First-principles data

Ni$_{8}$Pt (I4/mmm); PET-OMat-S (machine-learned potential) (remark: without LO-TO splitting); highest Γ-point phonon frequency 271 cm⁻¹
Cr$_{4}$HfIn$_{3}$ (P4/mmm); HSE06 (remark: doubtful: it relaxed to a cell whose proportions differ from the given one's by over 8%); isotropic aggregate V$_{S}$ 1.918 km s⁻¹; Debye temperature from elastic constants 238.2 K
molybdenum diphosphide (MoP$_{2}$) (C2/m), -1.2% uniaxial deformation along [001]; rev-vdW-DF2; DOS near E$_{F}$ (about ±0.2 eV) 0.270 states/eV per atom
CoPt2Ni9 (P-3m1), -1% biaxial strain in the (0001) plane; r2SCAN; V/N 11.4 Å^3/atom
W6CoMn2Ni3 (P4mm); PBEsol+DMFT; largest lasting magnetic moment of any d shell in the paramagnetic regime 1.585 Bohr magnetons; largest instantaneous d-electron local moment 2.472 Bohr magnetons; m*/m$_{band}$ 2.150
Fe$_{2}$RuV (P4/mmm); PBEsol; bulk elastic modulus 247 GPa
PuIr3B2 (P6/mmm), +2.4% biaxial strain in the (0001) plane, other dimensions held; MACE-MPA-0 (machine-learned potential); lowest zone-centre optic mode frequency (negative when imaginary) 65.02 cm⁻¹
Pb$_{3}$STe$_{3}$Zn (R3m); r2SCAN; elastic tensor component C$_{44}$ 0.07 GPa